Simulation summary

| formula | case | theory | remark | defect level for the vertical transition from charge 0 to +1, measured from the germanium valence band edge [eV] | reorganisation energy released in charge state +1 after vertical charge transition from 0 [eV] | ΔQ (+1/0) [amu^½ Å] |
|---|---|---|---|---|---|---|
| H_i in the interfacial region of GeO2 on Ge(001) | 0.8 Å inside a-GeO2 from interface 1, O coordination number 1 (q = +1) and 1 (q = -1) | hybrid DFT (HSE06) | one site in one model; one charge is only metastable; the H stays a proton, with its electrons on the stack's own atoms; this method missed its lab check; includes rebonding | -0.10 | 0.96 | 15.7 |